{"formula": "gaseous Ru(CO)(tBu-dad)", "case": "name: carbonyl(1,4-di-tert-butyl-1,4-diazabutadiene)ruthenium", "xc": "G0W0@ωB97X-D3(BJ)//ωB97X-D3(BJ)", "remark": "not checked against measurements; a ground state's spin is unsure", "binding energy of occupied level 13, counted from the highest, with levels of like energy grouped [eV]": 13.2, "binding energy of occupied level 14, counted from the highest, with levels of like energy grouped [eV]": 13.9, "binding energy of occupied level 15, counted from the highest, with levels of like energy grouped [eV]": 14.0, "binding energy of occupied level 16, counted from the highest, with levels of like energy grouped [eV]": 14.2, "binding energy of occupied level 17, counted from the highest, with levels of like energy grouped [eV]": 14.3, "binding energy of occupied level 18, counted from the highest, with levels of like energy grouped [eV]": 14.5}
{"formula": "gaseous NHCl", "case": "name: chlorohydridonitrogen", "xc": "G0W0@ωB97X-D3(BJ)//ωB97X-D3(BJ)", "remark": "not checked against measurements", "binding energy of occupied level 13, counted from the highest, with levels of like energy grouped [eV]": 30.0}